Computed values

With rev-vdW-DF2, we obtain for GeF2 in Pnma, no. 62 (remark: doubtful) a harmonic mean of the directional hole effective masses of 7.227 m0. With DFT (PBEsol), we obtain for Sr2HfPbO6 in I4/m, no. 87 a cell volume per atom of 14.0 Å³ per atom.